Computed values

formula; system; functional; remark; result
O vacancy near the amorphous HfO2/amorphous InGaZnO4 interface; 2.0 Å into the amorphous InGaZnO4 from interface 2, total charge 0, reaction: the O vacancy + H2 → 2 H on its cations; r2SCAN+rVV10; "one path at one site in one model; not checked against measurements"; "barrier for the forward reaction 0.79 eV; reverse energy barrier 1.08 eV; EFS − EIS -0.29 eV"
dangling bond on an N atom bonded to two Si, near the Si2N2O–Si(001) interface; 4.6 Å into the amorphous Si2N2O from interface 1, total charge 0, reaction: N-H + H′2 → N-H′ + HH′; r2SCAN meta-GGA; "one path at one site in one model; more than one step, with one saddle converged; not checked against measurements"; "barrier for the forward reaction 1.61 eV; reverse energy barrier 1.61 eV"